Within r²SCAN, the H(i)-O(i) complex in cubic Y2O3 in Ia-3, no. 206 (charge +1, C1 symmetry, local vibrational mode: the 4th highest of 4, a bend or wag of H across its bond to O) (remark: the structure may be metastable in r2SCAN) is found to have a fraction of the mode's kinetic energy localized on the defect's H atom of 0.94, a mode kinetic energy fraction on O at 0.99 Å from the defect's H of 0.03 and an angle between ⟨110⟩ and the displacement of the defect H atom of 2 deg. Al(CH3CH(CH2)CH3)F* → AlF* + CH3CH(CH2)CH3* on the Al-terminated NiAl(100) surface was studied in optB88-vdW//rev-vdW-DF2 (remark: this method puts whole depositions too far uphill), where its energy change of the surface reaction, each species adsorbed on its own equals -0.38 eV.